{"compound": "perovskite GdVO3", "system": "(001) facet, t_film = 5.3 Å", "method": "PET-OMat-S (machine-learned potential)", "remark": "not the ground state", "surface formation energy [J m-2]": 1.25}